DFT results

r2SCAN+rVV10 run on CsGaNpBr6 in P312 finished: E above hull = 174 meV atom⁻¹, atomization energy per atom = 3.44 eV/atom, calculated density = 4.14 g/cm³, heat of formation with spin-orbit effects included = -1.478 eV/atom
r2SCAN run on BiSc6Se5 in C2/m finished: C46 = 25.6 GPa